First-principles data

RbTlPdF3Br (space group Pm, No. 6), +2% biaxial strain in the (001) plane
functional: PBEsol
remark: without LO-TO splitting
highest Γ-point phonon frequency: 504 cm^-1

Pb4SnSe3Te2 (space group R3m, No. 160)
functional: PBEsol
remark: without LO-TO splitting
highest Γ-point phonon frequency: 143 cm^-1

TaGe2 (space group I4/mmm, No. 139)
functional: r2SCAN
bulk resistivity at room temperature: 10.3 μΩ cm
measured: TaGe2 (CrSi2 type, P6222): resistivity 35 μΩ cm (298 K)

Nb3VO10 (space group P1)
functional: r2SCAN
remark: doubtful: the cells may differ in a second way, such as a distortion that only some of them made, so their differences needn't come from the stated change
atomic volume: 20.6 A^3/atom

BaCd2AgZn (space group I4mm)
functional: SevenNet-l3i5 (machine-learned potential)
c44: 14.70 GPa
Poisson's ratio (Voigt–Reuss–Hill average): 0.373
longitudinal sound speed in the polycrystalline material: 2.771 km s⁻¹
shear sound speed (polycrystalline): 1.245 km s⁻¹
Debye temperature (elastic): 140.1 K

Ti3Te4S2 (space group P1, No. 1)
functional: r2SCAN+D3(BJ)
remark: doubtful: the cell and its end members may not have kept one structure
enthalpy of mixing ΔH_mix from the R3m end members TiTe2 and TiS2: 1.800 meV/atom

AuAgF6 (space group R-3, No. 148)
functional: r2SCAN
wavenumber of the lowest-lying optical phonon at the Brillouin zone centre (negative if imaginary): 43.18 cm^-1

AgCd2TlSe4 (space group I-42m)
functional: PBEsol
theoretical band gap Eg: 0.00 eV

Mg3ZnSeTe3 (space group R3m)
functional: PET-OMAD-S (machine-learned potential)
wavenumber of the lowest-lying optical phonon at the Brillouin zone centre (negative if imaginary): 25.61 cm^-1

Cu2HgGeSSe3 (space group Cm, No. 8)
functional: PET-MAD-S 1.6 (machine-learned potential)
formation energy from the elements: -0.32 eV per atom

Ba2CdB2O6 (space group C2/m, No. 12)
functional: HSE06
theoretical band gap Eg: 5.05 eV

Pt2Te2ClF3 (space group P1, No. 1)
functional: LDA
formation energy from the elements: -1.15 eV per atom

MgWO4 (space group Cmcm, No. 63)
functional: PBEsol
formation energy from the elements: -2.43 eV per atom
measured: MgWO4 (P2/c): formation enthalpy -366.3 kcal/mol (298 K)

BaSr2Ca2Te5 (space group C2/m)
functional: r2SCAN
remark: doubtful
electron band mass: 0.37 m_0

Rb2RuClBr5 (space group I4mm, No. 107)
functional: optB88-vdW
net spin moment: 0.22 μ_B/atom

Ca2PtO4 (space group Imma, No. 74)
functional: PBEsol
theoretical band gap Eg: 1.00 eV